First-principles data

1. SnSSe (P3m1, No. 156), under biaxial strain of +1.2% in the (0001) plane: r²SCAN+D3(BJ) lattice constant a 3.788 Å, lattice constant c 30.11 Å, density 5.099 g/cm³, mean distance to the nearest neighbour 2.645 Å, shortest distance from Sn to its first shell of neighbours 2.606 Å, longest distance from Sn to its first shell of neighbours 2.702 Å
2. Pb2SnSeTe2 (Imm2, No. 44), under biaxial strain of -0.8% in the (010) plane: r2SCAN lattice constant a 4.455 Å, lattice constant b 6.375 Å, lattice constant c 13.50 Å, density 7.512 g/cm³, mean distance to the nearest neighbour 3.097 Å, shortest distance from Sn to its first shell of neighbours 3.089 Å